With r2SCAN-L, we obtain for BC2V6 (R-3) an electronic DOS in a window of about ±0.4 eV centered on the Fermi energy of 0.716 states/eV per atom and a ΔE_mix vs. P-3m1 CV2 and P-3m1 BV2 of 2.229 meV/atom.
With r2SCAN meta-GGA, we obtain for the neutral point defect v(In) in Ru2InSn (P4/mmm) (32 atoms/cell) an average outward displacement of the defect's nearest neighbors of 0.052 Å and a maximum displacement of a host atom from its unrelaxed position of 0.102 Å.
Calculations on the point defect Sb(S) (next to 3 Bi) in ScBiS3 (P21/m) (1 of 24 replaced) with MACE-MPA-0 (machine-learned potential) yield an energy of substitution of 1.2 eV.
With r2SCAN meta-GGA, we obtain for the point defect Bi(Te) (site 6 of 6) in MgCdTe2 (Pmm2) (doped with 8.33% bismuth) (remark: doubtful) a computed largest eigenvalue gap in the neighborhood of the Fermi level of 1.374 eV.
Calculations on the point defect Zn(Cu) in V4AuCuC2 (P-6m2) (1 of 4 replaced) with HSE06 hybrid DFT yield an energy of substitution of -0.6 eV.
With DFT (PBEsol), we obtain for the (11-20) surface of BaSrIrGa (R3m) (8.7 Å film) an electronic DOS in a window of about ±0.2 eV centered on the Fermi energy of 0.724 states/eV per atom.
With SevenNet-l3i5 (machine-learned potential), we obtain for ZrNiSi (P63mc) (remark: doubtful: it relaxed to a cell whose proportions differ from the given one's by over 8%) a formation energy per atom of -0.9 eV/atom.
With DFT (PBEsol), we obtain for YNi2Sb2(100) surface (P4/nmm) (4.4 Å thin film) an electronic DOS in a window of about ±0.2 eV centered on the Fermi energy of 0.623 states/eV per atom.
Calculations on Mg3Y3Ir2Al (P31m) with AM05 yield an electronic DOS in a window of about ±0.4 eV centered on the Fermi energy of 0.619 states/eV per atom.
Calculations on BeZn2Te3 (Imm2) with HSE06 hybrid DFT yield a formation energy per atom of -0.6 eV/atom.
Calculations on Ta5Rh4Pt(101) surface (P4/mmm) (8.4 Å thin film) with MACE-MPA-0 (machine-learned potential) yield a γ_surf of 2.5 J/m^2.
With r2SCAN+rVV10, we obtain for the (10-10) surface of FeAl6Ge2 (P-62m) (11.7 Å film) a γ_surf of 0.9 J/m^2.
With DFT-LDA, we obtain for AlSn4 (Ccce) (remark: doubtful) an electronic DOS in a window of about ±0.2 eV centered on the Fermi energy of 0.495 states/eV per atom.
With HSE06 hybrid DFT, we obtain for Ti2Ni2Zn3(10-11) surface (R-3m) (10.7 Å thin film) an electronic DOS in a window of about ±0.2 eV centered on the Fermi energy of 0.413 states/eV per atom.
Calculations on the point defect Zn(Ni) in ZrNi2Si2 (I4/mmm) (1 of 10 replaced) with vdW-DF2 (remark: doubtful: it includes the strain energy of another functional's geometry) yield an energy of substitution of 0.9 eV.
With DFT-LDA, we obtain for NiGaAlO4 (Imma) (remark: not the ground state) a largest atomic spin magnetic moment of 1.496 μ_B.
Calculations on the point defect Ga(In) (8-fold site) in La3Zn8In3 (C2/m) (1 of 6 replaced) with BEEF-vdW yield an electronic DOS in a window of about ±0.4 eV centered on the Fermi energy of 0.557 states/eV per atom.
Calculations on the (100) surface of LaCu3P2 (C2/m) (19.8 Å film) with HSE06 hybrid DFT yield a work function of 3.5 eV.
Calculations on Rb4In4PoTe3 (Cm) with DFT (PBEsol) yield a ΔE_mix vs. Cmcm RbInPo and Cmcm RbInTe of 1.240 meV/atom.
With DFT (PBEsol), we obtain for the (10-10) surface of Fe3Al2Ge (P63/mmc) (4.2 Å film) a γ_surf of 2.3 J/m^2.
With SCAN+rVV10, we obtain for a freestanding sheet of TeAsCl (remark: doubtful) an electron affinity of 5.2 eV.
With HSE06 hybrid DFT, we obtain for MgAu3Zn4(010) surface (C2/m) (7.3 Å thin film) (remark: doubtful) an electronic DOS in a window of about ±0.2 eV centered on the Fermi energy of 0.275 states/eV per atom.
With DFT (PBEsol), we obtain for Y2RhNiAl (Imm2) a θD^el of 294.4 K.
Calculations on ScZrTe (P4/nmm) with r2SCAN meta-GGA yield an average volume per atom of 23 Å³/atom.